Computed values

LDA run on Ir2NiGe4, thin film exposing the (001) face, thickness ≈ 11 Å, indices referred to the ordered cell finished: work function = 4.99 eV
r²SCAN run on Y3AgAl3Ge2 (10-10) surface [P-62m], thickness t = 18.1 Å finished: density of states within about 0.2 eV of the Fermi level = 0.407 states/eV per atom